Calculated properties

MoVRbO$_6$ [P1, no. 1]
functional: r²SCAN
energy of formation: -2.33 eV/atom

CsAuO$_2$H$_2$ [C2, no. 5]
functional: r²SCAN
energy of formation: -1.03 eV/atom